Simulation summary

Task: estimate the HSE result for an Y-for-Zr substitution in MgZrNb2O8 (No. 3) (substitution level 1/4).
Answer: substitution energy 2.9 eV

Q: What does BEEF-vdW give for a Ni-for-Pd substitution (site 3 of 4) in Pd20Te7 (No. 148) (substitution level 1/20) (remark: doubtful: it includes the strain energy of another functional's geometry)?
A: The substitution energy is 0.7 eV.

Task: estimate the GGA-PBEsol result for Ge substituting for Ga in RuIr6Ga (P4/mmm) (1 in 4).
Answer: substitution energy 0.6 eV

Task: estimate the r2SCAN+D3(BJ) result for a S-for-Se substitution in chalcopyrite CuInSe2 (substitution level 1/16) (remark: doubtful: it includes the strain energy of another functional's geometry).
Answer: substitution energy -0.3 eV

Task: estimate the MACE-MPA-0 (machine-learned potential) result for an In-for-Zn substitution in chalcopyrite ZnSiAs2 (substitution level 1/8).
Answer: substitution energy 0.3 eV

Q: What does r²SCAN give for a Rb-for-Ba substitution in BaSnO3 (No. 74) (substitution level 1/6) (remark: doubtful)?
A: The substitution energy is 5.1 eV.

Q: What does HSE give for a Zn-for-Ni substitution (4-fold site) in AuNi5Te8 (No. 119) (substitution level 1/10)?
A: The substitution energy is -0.1 eV.

Q: What does r²SCAN give for a Mg-for-Bi substitution (3-fold site) in Bi4As3 (No. 166) (substitution level 1/16) (remark: doubtful)?
A: The substitution energy is -0.9 eV.

Q: What does r²SCAN give for a Ga-for-Ge substitution in Ba2Mg6Ge3 (No. 157) (substitution level 1/9)?
A: The substitution energy is 0.6 eV.

Q: What does PET-OMat-S (machine-learned potential) give for a Ni-for-Pd substitution in TaPd2 (No. 71) (substitution level 1/18)?
A: The substitution energy is 0.5 eV.

Task: estimate the rVV10 result for a Zn-for-Co substitution in Sc4IrCo2 (No. 166) (substitution level 1/8) (remark: doubtful: it includes the strain energy of another functional's geometry).
Answer: substitution energy -0.2 eV

Task: estimate the GGA-PBEsol result for a Mn-for-Mg substitution in MgYIn (No. 157) (substitution level 1/9).
Answer: substitution energy 1.2 eV

Q: What does HSE give for a W-for-Se substitution (site 1 of 2) in gamma-GaSe (No. 160) (substitution level 1/14) (remark: doubtful: it includes the strain energy of another functional's geometry)?
A: The substitution energy is 6.8 eV.

Task: estimate the HSE result for a Li-for-Zn substitution (site 2 of 3) in Ca2Pt3PdZn4 (No. 115) (substitution level 1/16) (remark: doubtful: it includes the strain energy of another functional's geometry).
Answer: substitution energy 0.2 eV

Task: estimate the r2SCAN+SOC result for a Cl-for-Te substitution (next to 2 Pb and 4 Sn) in PbSn3Te4 (No. 65) (substitution level 1/16) (remark: doubtful: it includes the strain energy of another functional's geometry).
Answer: substitution energy -0.3 eV

Task: estimate the r2SCAN+D3(BJ)-ATM result for a Sb-for-As substitution in Fr3Cu3As2 (No. 166) (substitution level 1/8).
Answer: substitution energy 0.3 eV

Q: What does GGA-PBEsol give for a Cr-for-Zr substitution (8-fold site) in Mn5Si3-type Zr5Si3 (substitution level 1/20)?
A: The substitution energy is 1.2 eV.

Q: What does HSE give for Cd substituting for Mg in MgLaCuGa (F-43m) (1 in 8)?
A: The substitution energy is 0.0 eV.

Q: What does HSE give for an Au-for-Mg substitution in SrMg2InGe (No. 107) (substitution level 1/10)?
A: The substitution energy is -0.3 eV.

Q: What does GGA-PBEsol give for a Cd-for-Mo substitution (site 1 of 2) in β-MgMoO4 (No. 12) (substitution level 1/4)?
A: The substitution energy is 10.9 eV.

Task: estimate the r²SCAN result for a C-for-N substitution (next to 4 Sc and 2 Y) in ordered YSc2.5Al0.5N4 (No. 12) (substitution level 1/16).
Answer: substitution energy 4.0 eV

Q: What does PET-OMAD-S (machine-learned potential) give for Pb substituting for Ge (next to 1 Ge and 4 Rh) in Y2IrRh3Ge4 (C222) (1 in 12)?
A: The substitution energy is 2.1 eV.

Task: estimate the r²SCAN result for a Se-for-Sb substitution (next to 3 Ca, 1 Hf and 2 Zr) in ordered CaHf0.5Zr0.5Sb2 (No. 10) (substitution level 1/16).
Answer: substitution energy -1.5 eV

Q: What does r²SCAN give for a Pb-for-Al substitution (14-fold site) in LuMn4Al8 (No. 12) (substitution level 1/16)?
A: The substitution energy is 1.9 eV.

Task: estimate the r2SCAN+D3(BJ)-ATM result for a S-for-As substitution in Ba2Ca2As2O (No. 139) (substitution level 1/10).
Answer: substitution energy -0.9 eV

Task: estimate the MACE-MPA-0 (machine-learned potential) result for a Fe-for-Mo substitution in TiMo2TaS8 (No. 187) (substitution level 1/6) (remark: doubtful: it includes the strain energy of another functional's geometry).
Answer: substitution energy 2.3 eV

Q: What does GGA-PBEsol give for a Se-for-Bi substitution (site 2 of 2) in BaBiO3 (No. 146) (substitution level 1/8) (remark: doubtful: two programs disagree under PBEsol)?
A: The substitution energy is 1.1 eV.

Q: What does TM give for a S-for-C substitution (next to 2 Ge and 2 Si) in ordered Ge1.5Si3.5C (No. 8) (substitution level 1/6) (remark: doubtful: it includes the strain energy of another functional's geometry)?
A: The substitution energy is -0.4 eV.

Q: What does SevenNet-0 (machine-learned potential) give for a Ge-for-Mg substitution in CaTi2O4-type MgAl2O4 (substitution level 1/6)?
A: The substitution energy is 5.2 eV.

Q: What does SevenNet-0 (machine-learned potential) give for a Hf-for-Al substitution in ZnAl2O4 spinel (substitution level 1/16)?
A: The substitution energy is 0.1 eV.

Task: estimate the r2SCAN+D3(BJ)-ATM+SOC result for a Sb-for-Ge substitution in pyrochlore Lu2Ge2O7 (substitution level 1/8).
Answer: substitution energy 3.3 eV

Task: estimate the r2SCAN+D3(BJ) result for a Pb-for-Ga substitution (site 2 of 3) in In3Ga3SeTe5 (No. 8) (substitution level 1/9) (remark: doubtful).
Answer: substitution energy 1.2 eV